{"formula": "F-43m AlP(110) on I41/amd SrCu2O2(101), fit 2", "xc": "r2SCAN+rVV10 with HSE06 band edges", "valence-band edge of AlP above that of SrCu2O2 [eV]": -0.0941, "conduction-band edge of AlP above that of SrCu2O2 [eV]": -0.922}
{"formula": "Fm-3m SrS(100) on Fdd2 Ba3P4(110)", "xc": "r2SCAN+rVV10 with HSE06 band edges", "valence-band edge of SrS above that of Ba3P4 [eV]": -1.59, "conduction-band edge of SrS above that of Ba3P4 [eV]": 0.755}
{"formula": "Fm-3m BaF2(111) on P21/c LaVO4(001)", "xc": "r2SCAN+rVV10 with HSE06 band edges", "valence-band edge of BaF2 above that of LaVO4 [eV]": -0.948, "conduction-band edge of BaF2 above that of LaVO4 [eV]": 2.77}
{"formula": "cubic KF (100) on top of tetragonal AgAlS2 (101)", "xc": "r2SCAN+rVV10 with HSE06 band edges", "valence-band edge of KF above that of AgAlS2 [eV]": -2.03, "conduction-band edge of KF above that of AgAlS2 [eV]": 3.18}
{"formula": "rhombohedral CuAlO2 (01-12) on top of monoclinic Ca3WO6 (001)", "xc": "r2SCAN+rVV10 with HSE06 band edges", "valence-band edge of CuAlO2 above that of Ca3WO6 [eV]": 1.77, "conduction-band edge of CuAlO2 above that of Ca3WO6 [eV]": 0.647}
{"formula": "cubic ZnS (110) on top of tetragonal MgSiAs2 (100)", "xc": "r2SCAN+rVV10 with HSE06 band edges", "valence-band edge of ZnS above that of MgSiAs2 [eV]": -1.12, "conduction-band edge of ZnS above that of MgSiAs2 [eV]": 0.529}
{"formula": "Fm-3m BaF2(111) on Pm-3m PbTiO3(110)", "xc": "r2SCAN+rVV10 with HSE06 band edges", "valence-band edge of BaF2 above that of PbTiO3 [eV]": -3.29, "conduction-band edge of BaF2 above that of PbTiO3 [eV]": 2.84}
{"formula": "Fd-3m Ge(100) on Fm-3m Ba2MgWO6(100)", "xc": "r2SCAN+rVV10 with HSE06 band edges", "valence-band edge of Ge above that of Ba2MgWO6 [eV]": 3.19, "conduction-band edge of Ge above that of Ba2MgWO6 [eV]": -0.427}